First-principles data

## pyrite-type SnO2 [Pa-3]
GGA-PBEsol results
calculated band gap: 0.84 eV
experimental value: SnO2 (phase not stated): band gap 3.5 eV (approximate value, undoped n-type)

## TiScN [P-6m2]
r²SCAN results
formation energy: -1.29 eV per atom